{"formula": "[Hf(C6H4NO2)(OH)5]2- in aqueous media", "case": "pentagonal bipyramidal, singlet, ligand bound by 1 carboxyl O and 1 ring N; ligand, in any protonation state: picolinate", "xc": "ωB97M-V/SMD//B3LYP-D4 with no outer waters", "Wiberg bond order of the Hf–O(carboxyl) bond": 0.33, "Wiberg bond index between Hf and the ring N of the ligand": 0.26, "Hf–OH Wiberg bond index (min)": 0.61, "greatest Wiberg bond index from Hf to a hydroxido ligand": 0.65}